DFT results

HSE06-D3//r2SCAN+rVV10 run on CF2 on α-cristobalite SiO2(101) with 2.4 trimethylsiloxy and 2.4 OH groups per nm², molecularly adsorbed at 0.61 per nm² (remark: not checked against measurements; one of several forms of this termination; at best metastable, as a reacted form is lower in r2SCAN+rVV10) finished: electronic adsorption energy ΔE_ads, exothermic negative = -0.35 eV
RPBE run on NH2 adsorption complex on clean Rh(111), molecularly adsorbed at 1.01 per nm² (remark: the same calculation in r2SCAN+rVV10 missed its lab check) finished: electronic adsorption energy ΔE_ads, exothermic negative = -2.42 eV
r2SCAN+rVV10//rev-vdW-DF2 run on atomic F adsorbed on Mo(110) precovered with 10.7 F per nm², 1.12 nm² cell (remark: the same calculation in rev-vdW-DF2 missed its lab check on clean surfaces; the layer rearranges into a higher form than its reference, and a lower one may exist; the layer has a lower arrangement that the search missed) finished: adsorbate binding energy (negative = attractive) = -4.95 eV, coverage-induced change in adsorption energy from the clean surface (positive if weaker) = 0.20 eV
RPBE//rev-vdW-DF2 run on Ru(acac)3 adsorbed on Ru(10-15), acac: acetylacetonate (remark: the same calculation in rev-vdW-DF2 missed its lab check) finished: adsorbate binding energy (negative = attractive) = -1.45 eV, E_f (vs. Ru(s), CH4(g), H2O(g), H2(g)) = 18.52 eV
ωB97M-V//r2SCAN+rVV10 run on O2 adsorbed on fluorinated α-Al2O3(0001), with 15.3 bridging F per nm², coverage 0.73 per nm², intact (remark: not checked against measurements) finished: electronic adsorption energy ΔE_ads, exothermic negative = -0.10 eV
ωB97M-V//r2SCAN+rVV10 run on Hf(NEtMe)4 adsorbed on fluorinated monoclinic HfO2(-111), with 18.3 F per nm², molecularly adsorbed at 0.76 per nm² (remark: not checked against measurements; the surface is metastable, as it has a lower form; a bond of the surface opens) finished: electronic adsorption energy ΔE_ads, exothermic negative = -1.64 eV
r2SCAN+rVV10 run on atomic Cl adsorbate on dimer-reconstructed Si(100)-(2×1) carrying one Br per dimer atom, adsorbate density 0.85 nm^-2 (remark: not checked against measurements) finished: electronic adsorption energy ΔE_ads, exothermic negative = -1.40 eV, adsorption energy with respect to 1/2 Cl2(g) = -0.09 eV
RPBE-D3//r2SCAN+rVV10 run on GaEt3 adsorbed on amorphous Si3N4 with 4.3 NH2 and 4.3 NH per nm², molecularly adsorbed at 0.86 per nm² (remark: not checked against measurements; one small patch, and a learned potential made the glass; the surface is metastable, as it has a lower form) finished: electronic adsorption energy ΔE_ads, exothermic negative = -1.23 eV
r2SCAN+rVV10 run on SiH3(NMe2) adsorbed on bare Si0.5Ge0.5(100), with buckled dimers (p(2×2)), coverage 0.82 per nm², intact (remark: this method missed its lab check; one random arrangement of the alloy; at best metastable, as a reacted form is lower in r2SCAN+rVV10) finished: electronic adsorption energy ΔE_ads, exothermic negative = -1.71 eV
r2SCAN+rVV10 run on atomic F adsorbed on the clean TiN(100) surface, adsorbate density 0.86 nm^-2 (remark: this method missed its lab check) finished: electronic adsorption energy ΔE_ads, exothermic negative = -5.56 eV, adsorption energy with respect to 1/2 F2(g) = -4.69 eV
RPBE-D3//r2SCAN+rVV10 run on NO/AlN(10-10) adsorption system with a bare substrate, molecularly adsorbed at 1.08 per nm² (remark: not checked against measurements) finished: electronic adsorption energy ΔE_ads, exothermic negative = -1.21 eV